DFT results

crystal; symmetry; system; theory; computed band gap [eV]
ordered CaMg0.75Cd0.25; Im-3m, No. 229; -; HSE06; 0.0
LaCuAu2; Cmcm, No. 63; -; HISS; 0.0
Sc3Sb2Te; P-3m1; -; HSE12; 0.0
CaMgPb2P4; P2221, No. 17; 2/2 superlattice; HSE06; 1.2
KBrF; I4/mmm, No. 139; -; GW (G0W0 from r2SCAN); 5.3
CuSiAsTe; R3m, No. 160; -; HSE06; 0.0
KNaTe; P4/nmm, No. 129; -; PBEsol; 2.0
Ba2NiPtRu2Ge4; P-4m2, No. 115; 1/1 superlattice; TM; 0.0